Computed values

HSE06 predicts that monoclinic MoTa<sub>3</sub>O<sub>8</sub> (space group No. 8) has a largest on-site spin moment of 1.258 Bohr magnetons.

PBE gives rhombohedral PbCSi<sub>6</sub> (space group No. 160) a volume per atom of 19.5 Å^3/atom.

PBE gives the neutral Vac<sub>Al</sub> defect in orthorhombic Fe<sub>2</sub>AlB<sub>2</sub> (space group No. 65) (25-atom supercell, elemental reference states) a defect formation energy of 2.33 eV.

PET-MAD-S 1.6 (machine-learned potential) gives a (11-20) slab of rhombohedral ScTaC<sub>2</sub> (space group No. 166) (t<sub>film</sub> = 6.3 Å) a surface energy σ of 3.15 J/m^2.

Experimentally, bulk GeSe2 (amorphous) has an optical gap of 2.25 eV. HSE06@PBE predicts that the (110) surface of GeSe2 (space group I-42d) (10.7 Å film) has a calculated energy gap of 2.34 eV.

r²SCAN gives tetragonal In<sub>3</sub>GaTe<sub>4</sub> (space group No. 121) an a of 8.572 Å and a length of lattice vector c of 7.013 Å.

HSE06@PBE gives tetragonal gallium orthoniobate (space group No. 119) a calculated energy gap of 3.81 eV.

PBEsol predicts that a (010) slab of orthorhombic Nb<sub>2</sub>WMo<sub>2</sub> (space group No. 42) (t<sub>film</sub> = 4.6 Å) (remark: doubtful: it includes the strain energy of another functional's geometry) has a surface energy σ of 3.00 J/m^2.

LDA gives Sn3SbAs2 (space group Immm) a DOS near E<sub>F</sub> (about ±0.4 eV) of 0.462 states/eV per atom and a max. Γ phonon freq. (computed cell) of 154.2 cm⁻¹.

PBEsol gives a (100) slab of orthorhombic Ti<sub>2</sub>SeS (space group No. 44) (t<sub>film</sub> = 4.9 Å) a work function Φ of 3.97 eV.

PBEsol gives monoclinic Mg<sub>2</sub>CdO<sub>3</sub> (space group No. 11) a ρ<sub>calc</sub> of 5.456 g/cm3, an avg. NN distance r<sub>NN</sub> of 2.132 Å, an a of 5.411 Å, a unit-cell parameter b of 3.087 Å, a length of lattice vector c of 7.616 Å and an interaxial angle β in the conventional cell of 90.39 °.

HSE03 gives an ultrathin sheet of rhombohedral InGaSe<sub>2</sub> (space group No. 160) (4 monolayers) (remark: doubtful) a VBM depth below vacuum of 5.86 eV.